Computed values

According to ωB97X-D3(BJ), the transition state of the gas-phase protolysis GeH2(OH)2 + H2O → GeH(OH)3 + H2 (singlet path) has a breaking Ge–H bond length of 1.93 angstrom, a MBO(Ge–H) for the breaking bond of 0.46, a breaking H–O bond length of 1.17 angstrom, a MBO(H–O) for the breaking bond of 0.48, a length of the forming Ge–O bond of 1.96 angstrom and a Ge–O Mayer bond order (forming bond) of 0.61.
According to RPBE on rescaled PBEsol geometries, the (7 -1 1) face of nickel (#225) (off-cut from (100), not reconstructed) (remark: not checked against measurements) has a work function of 4.6 eV.
According to r²SCAN+rVV10, the etch step (*O)3SiF + H2O(g) → (*O)2SiF(OH) + *OH (H2O breaking the Si-O back bond) on a-SiO<sub>2</sub> surface at a coverage of 4.1 F nm⁻² (cleavage of the 1.62 Å bond of the Si initially coordinated by F at 1.56 Å and O at 1.61, 1.62 and 1.64 Å, cell area 1.45 nm²) (remark: one patch of a glass that a learned potential made; one site of one small amorphous model; the surface is metastable, as it has a lower form) has a r(Si–O) (newly formed bond, product) of 1.62 angstrom and a r(O–H) (newly formed bond, product) of 0.97 angstrom.
At the RPBE level, a single Ti atom adsorbed on clean RuAl(110) (prior to any reaction with the substrate) (remark: the same calculation in r2SCAN+rVV10 missed its lab check) shows a binding energy relative to the free atom (positive = bound) of 5.37 eV.
According to r²SCAN on HSE06 geometries, Hf on Al's site next to Mg on Al's site in wurtzite AlN (P63mc) (charge -1, spin 1/2, about Cs symmetry, nucleus: Al with 4 N at 1.87 to 1.90 Å, 5.27 Å from the atom with the most spin) (remark: rough, as it's sensitive to the k-mesh; the isotropic part lacks core polarization) has an a<sub>iso</sub>(²⁷Al) of 22.4 MHz and a ²⁷Al anisotropic hyperfine constant b (A∥ = a + 2b) of 1.06 MHz.
According to PBEsol on HSE06 geometries, the Au<sub>Si</sub>–Te<sub>Si</sub> center in diamond cubic silicon (#227) (charge +1, spin 1, about C3v symmetry, nucleus: Si with 4 Si at 2.34 to 2.36 Å, 3.86 Å from the atom with the most spin, mean of 6 alike) (remark: the ground state is unsure) has a spin-up minus spin-down electron count in the atom's Voronoi cell of 0.043 electrons.
According to HSE06 on r²SCAN+rVV10 geometries, (Zn, Sb) co-doped anatase TiO<sub>2</sub> (1 Zn_Ti + 2 Sb_Ti in 16 f.u.) (most stable configuration found, fully relaxed cell, C2 symmetry) (remark: not checked against measurements) has a computed band gap E<sub>g</sub> of 3.8 eV.
At the PBEsol ΔSCF on r²SCAN+rVV10 geometries level, a C atom (in C2H5O; bonded to 3 H and C) of reacted EtOH (split into C2H5O (on Zr) and H (on O)) on clean monoclinic ZrO<sub>2</sub>(001) slab (surface concentration Γ = 0.93 nm⁻²) (remark: its lab check passed, but had no case like this; the surface is metastable, as it has a lower form; other products may be lower) shows a C 1s BE (vs. E<sub>vac</sub> of the adsorbate-free surface, one-point calibration to experiment) of 290.06 eV.
At the rev-vdW-DF2 level, breakdown of (CH3)2NNH2* into N(CH3)2* and NH2* on an Ru(0001) surface carrying a preadsorbed F layer of 11.8 atoms per nm² (simulation cell of 1.02 nm² in the surface plane) (remark: this method missed its lab check on clean surfaces' barriers; the barrier may be too high, as the path starts above the reactants' lowest state; any barrier to entering the layer is left out) shows an apparent activation energy relative to the gas-phase reactant of -0.51 eV.
At the binary-encounter-Bethe (BEB) theory on Hartree-Fock orbitals with an ωB97M-V threshold level, gaseous Co(allyl)(CO) (name: (allyl)(carbonyl)cobalt) (remark: not checked against measurements; its ionization threshold is unsure) shows an electron-impact ionisation rate coefficient for Maxwellian electrons at kT = 2 eV of 8.7e-16 m³/s, an electron-impact ionisation rate coefficient for Maxwellian electrons at kT = 3 eV of 4.3e-15 m³/s and an electron-impact ionisation rate coefficient for Maxwellian electrons at kT = 5 eV of 2e-14 m³/s.
According to RPBE on rescaled rev-vdW-DF2 geometries, nitrogen interstitial in the subsurface region of Mo(111) (N coverage 5.8 atoms/nm² (3 per cell), most weakly bound atom at its most stable site 2.15–4.3 Å below the surface, the rest staying adsorbed) (remark: the same calculation in rev-vdW-DF2 missed its lab check on pure metals) has an energy relative to the N adatom of 1.51 eV.
At the HSE06-D3(BJ)//r²SCAN+rVV10 level, the reaction N-H* + SiH3(NiPr2) → N-SiH3* + HNiPr2 (first ligand exchange) on amorphous Si3N4 with 4.3 NH2 and 4.3 NH per nm² (1.16 nm² cell) (remark: one patch of a glass that a learned potential made) shows a computed initial band gap E<sub>g</sub> of the thin slab with its surface states of 4.34 eV, a slab HOMO energy vs. vacuum before reaction of -5.18 eV and a slab LUMO energy relative to vacuum before the reaction step of -0.83 eV.
At the r²SCAN on r²SCAN+rVV10 geometries level, a surface O atom (bonded to H, and to Ta of the adsorbate; donating an H bond to O; 1.1 Å above the adsorbate-free surface's top heavy atom) beside reacted TaBr5 (turned into Br5HOTa (with OH from the slab, with no bond to the surface)) on hydroxylated α-Al<sub>2</sub>O<sub>3</sub>(0001) (15.3 bridging OH/nm²) (surface concentration Γ = 0.73 nm⁻²) (remark: other products may be lower) shows a Bader effective charge of oxygen in the ground state of -1.27 e and an O Bader charge (core-hole state, incl. hole charge) of -0.82 e.
According to DFT-HSE06, tetragonal P42/nmc Hf<sub>0.5</sub>Zr<sub>0.5</sub>O<sub>2</sub> with Mg and W substituting 6.25% and 6.25% of the cations, respectively (fully relaxed Hf<sub>14</sub>Zr<sub>14</sub>Mg<sub>2</sub>W<sub>2</sub>O<sub>64</sub> supercell, one special quasi-random structure) (remark: not checked against measurements; the tetragonal cell is distorted, and is tetragonal only on average) has a tr(ε<sub>∞</sub>)/3 of 4.52.
According to DFT-r2SCAN, a Ga atom (bonded to 4 O; 3.54 Å from the defect) at an O vacancy (charge +2; the missing O was bonded to 3 Ga; nearest metals Ga at 2.5 Å, Ga at 3.3 Å, Zn at 3.3 Å, Zn at 3.4 Å and Ga at 3.5 Å) in amorphous gallium-zinc oxide (2:1 Ga:Zn) (remark: not checked against measurements; a learned potential made the glass; includes a lasting rearrangement of the glass; without the cell's charged background, about 0.2 eV higher per unit of positive charge; with the core hole its sign may differ) has an initial-state Ga 1s core-level shift (CLS) from the mean Ga binding energy in the defect-free film of 0.24 eV and a defect-induced initial-state shift in the Ga 1s binding energy of the same atom of 0.31 eV.
According to RPBE on r²SCAN geometries, Nb substituted at the Ru position in non-crystalline Ru<sub>50</sub>Zr<sub>50</sub> (average over sites) (remark: the same calculation in r2SCAN missed its lab check; a learned potential made the glass; some hops differ from the host atom's; sites were chosen for an easy hop of the host's atom) has a vacancy-mechanism activation energy referenced to Ru self-diffusion, ΔE<sub>m</sub> − E<sub>b</sub> with E<sub>b</sub> positive for attraction of 0.55 eV.